First-principles data

## P63/mmc Ru(0001) on F-43m InP(110), fit 4
r2SCAN+rVV10 with HSE06 band edges results
remark: this method failed a lab check: a barrier's change between two metals on one substrate
electron injection barrier: 0.0993 eV
hole injection barrier: 1.28 eV
measured: Ru on InP: Schottky barrier for holes 0.57 eV (in air)

## cubic Ag(111) on trigonal BaMg2As2(0001), coincidence cell 2
r2SCAN+rVV10 with HSE06 band edges results
remark: this method failed a lab check: a barrier's change between two metals on one substrate
electron injection barrier: 0.583 eV
hole injection barrier: 0.990 eV

## hexagonal C(0001) on tetragonal SrCu2O2(101)
r2SCAN+rVV10 with HSE06 band edges results
remark: this method failed a lab check: a barrier's change between two metals on one substrate
electron injection barrier: 2.11 eV
hole injection barrier: 0.988 eV

## Fm-3m Ag(111) on F-43m GaP(110), fit 3
r2SCAN+rVV10 with HSE06 band edges results
remark: this method failed a lab check: a barrier's change between two metals on one substrate
electron injection barrier: 1.35 eV
hole injection barrier: 0.858 eV
measured: Ag on GaP: Schottky barrier for electrons 1.2 eV (298 K, chemically prepared surface, photoresponse)